{"compound": "hexagonal Ba1 Mg6 Zn4", "space_group": "P-6m2, No. 187", "system": "neutral V_Mg defect (11-fold site), 33-atom simulation cell, with respect to the elemental phases", "method": "DFT-r2SCAN", "formation enthalpy [eV]": 1.40}
{"compound": "orthorhombic C7 Ge1 Si7 Sn1", "space_group": "Pmm2, No. 25", "system": "neutral C_i defect, 32-atom simulation cell, with respect to the elemental phases", "method": "BLYP", "remark": "doubtful: it includes the strain energy of another functional's geometry", "formation enthalpy [eV]": 3.71}